Simulation summary

LDA run on hexagonal W2TiS6 (P-6m2) finished: density of states within about 0.2 eV of the Fermi level = 0.190 states/eV per atom
AM05 run on monoclinic PtPdSi2 (P2_1/m), (010) plane strained biaxially by +3.6%, remaining dimensions unchanged finished: density of states within about 0.2 eV of the Fermi level = 0.282 states/eV per atom
SOGGA run on Hf2S (P63/mmc) (remark: doubtful) finished: density of states within about 0.2 eV of the Fermi level = 0.443 states/eV per atom
optB88-vdW run on monoclinic Sr2IrInO6 (C2/m) finished: density of states within about 0.2 eV of the Fermi level = 0.499 states/eV per atom, spin polarisation near the Fermi level = -75.22 %, largest spin moment on one atom = 1.034 μB
r2SCAN run on PtCo3 (Pm-3m), on the lattice of PtCu3 finished: density of states within about 0.2 eV of the Fermi level = 0.659 states/eV per atom, mean Fermi velocity = 4.215 10⁵ m/s, spin polarisation near the Fermi level = -73.11 %, largest spin moment on one atom = 2.089 μB
BEEF-vdW run on 1T-silicon ditelluride finished: density of states within about 0.2 eV of the Fermi level = 0.486 states/eV per atom, mean Fermi velocity = 5.030 10⁵ m/s
mBEEF run on tetragonal Mn3Co4Ga (P4/mmm) finished: density of states within about 0.2 eV of the Fermi level = 0.745 states/eV per atom, spin polarisation near the Fermi level = 62.33 %, largest spin moment on one atom = 3.075 μB
HSE06 run on monoclinic La3In4Ge2 (C2/m), biaxially strained by +3% in the (001) plane finished: density of states within about 0.2 eV of the Fermi level = 0.333 states/eV per atom, energy relative to the unstrained cell = 22.59 meV/atom, mean in-plane stress, positive in tension = 3.999 GPa
rev-vdW-DF2 run on 1T-NbSe2 (P-3m1) finished: density of states within about 0.2 eV of the Fermi level = 0.580 states/eV per atom, mean Fermi velocity = 4.818 10⁵ m/s
PBEsol run on hexagonal Ni6ZnIn (P-6m2), nonmagnetic calculation finished: density of states within about 0.2 eV of the Fermi level = 1.623 states/eV per atom, energy relative to the ferromagnetic start = 9.73 meV per Ni atom
PBEsol run on AuCdGa2 (Cmcm) finished: density of states within about 0.2 eV of the Fermi level = 0.309 states/eV per atom
SG4 run on monoclinic Hf2Ti4AuSb (Pm) finished: density of states within about 0.2 eV of the Fermi level = 0.748 states/eV per atom
N12 run on tetragonal Fe7Pd (I4/mmm) finished: density of states within about 0.2 eV of the Fermi level = 0.904 states/eV per atom, spin polarisation near the Fermi level = -34.28 %, largest spin moment on one atom = 2.590 μB
r2SCAN run on orthorhombic TaW5Mo (Fmm2) finished: density of states within about 0.2 eV of the Fermi level = 0.382 states/eV per atom
PBEsol run on Ta6AlGa (Amm2) finished: density of states within about 0.2 eV of the Fermi level = 0.501 states/eV per atom
HSE06 run on Ta3Os (Pm-3n), +0.75% uniaxial strain along [110] finished: density of states within about 0.2 eV of the Fermi level = 0.452 states/eV per atom
r2SCAN run on tetragonal V5Al4 (I4/mmm), biaxially strained by -0.5% in the (110) plane finished: density of states within about 0.2 eV of the Fermi level = 0.527 states/eV per atom, energy relative to the unstrained cell = 0.606 meV/atom, mean in-plane stress, positive in tension = -1.399 GPa
r2SCAN run on rhombohedral In2Ga2AsSb3 (R-3m), at the lattice parameters of In2Ga2PSb3 (remark: doubtful) finished: density of states within about 0.2 eV of the Fermi level = 0.502 states/eV per atom
PBEsol run on tetragonal ZrMoSi (I4/mmm) finished: density of states within about 0.2 eV of the Fermi level = 0.556 states/eV per atom, shear modulus (Hill average) = 47.82 GPa, Young's modulus (Hill average) = 131.7 GPa, elastic constant C11 = 198.8 GPa, elastic constant C12 = 193.0 GPa, elastic constant C13 = 123.7 GPa
SCAN+rVV10 run on EuAgGa3 (I4mm) (remark: not the ground state) finished: density of states within about 0.2 eV of the Fermi level = 0.957 states/eV per atom, spin polarisation near the Fermi level = 66.69 %, largest spin moment on one atom = 6.568 μB
PBEsol run on tetragonal Pt3Ni (P4/mmm), +1.6% [001] uniaxial strain finished: density of states within about 0.2 eV of the Fermi level = 1.481 states/eV per atom, mean Fermi velocity = 3.274 10⁵ m/s, spin polarisation near the Fermi level = -25.56 %, largest spin moment on one atom = 0.820 μB, energy relative to the unstrained cell = 1.729 meV/atom, uniaxial stress, positive in tension = 2.677 GPa
HSE06 run on Co2CuIn4 (C2/m) finished: density of states within about 0.2 eV of the Fermi level = 0.329 states/eV per atom, spin polarisation near the Fermi level = -18.05 %, largest spin moment on one atom = 1.834 μB
WC run on LaCuPb (P63mc) finished: density of states within about 0.2 eV of the Fermi level = 0.224 states/eV per atom
LDA+SOC run on Mn6NiAl (Pm-3) finished: density of states within about 0.2 eV of the Fermi level = 1.939 states/eV per atom, largest spin moment on one atom = 2.268 μB, largest orbital moment on one atom, in size = 0.049 μB
r2SCAN run on Pt5FeZn4 (P4/mmm) finished: density of states within about 0.2 eV of the Fermi level = 0.333 states/eV per atom, spin polarisation near the Fermi level = -34.46 %, largest spin moment on one atom = 3.331 μB
rMS-RPBEl run on rhombohedral ZrTiV3Ir (R3m) finished: density of states within about 0.2 eV of the Fermi level = 0.549 states/eV per atom
PBEsol run on monoclinic AuIn (P2_1/m) (remark: doubtful: it relaxed to a cell whose proportions differ from the given one's by over 8%) finished: density of states within about 0.2 eV of the Fermi level = 0.302 states/eV per atom
rev-vdW-DF2 run on rhombohedral MnBi2AlO6 (R3) finished: density of states within about 0.2 eV of the Fermi level = 0.311 states/eV per atom, spin polarisation near the Fermi level = 99.99 %, largest spin moment on one atom = 3.554 μB
PBEsol run on cubic CrIr3 (Pm-3m) finished: density of states within about 0.2 eV of the Fermi level = 0.707 states/eV per atom, mean Fermi velocity = 5.819 10⁵ m/s, spin polarisation near the Fermi level = 39.30 %, largest spin moment on one atom = 1.501 μB
PBEsol run on tetragonal Hf2Co2Au (P4/mbm) finished: density of states within about 0.2 eV of the Fermi level = 0.983 states/eV per atom, shear modulus (Hill average) = 64.26 GPa, Young's modulus (Hill average) = 172.2 GPa, elastic constant C11 = 257.5 GPa, elastic constant C12 = 144.5 GPa, elastic constant C13 = 150.3 GPa
PBEsol run on rhombohedral IrNi2Ge4 (R-3m) finished: density of states within about 0.2 eV of the Fermi level = 0.340 states/eV per atom
LDA run on InBAs2 (P3m1) finished: density of states within about 0.2 eV of the Fermi level = 0.148 states/eV per atom